Simulation summary

Calculations on ordered Hf0.5Ti0.5O2 in #19 with HSE06 yield a calculated minimum direct band gap of 4.240 eV.
Calculations on ZrW3CrN5 in #160 (at the lattice parameters of ZrNb3CrN5) with PBEsol+DMFT yield a max. long-lived d moment (PM state) of 0.080 μB, a max. d-shell μ_inst of 1.820 μB and a quasiparticle mass enhancement of 1.036.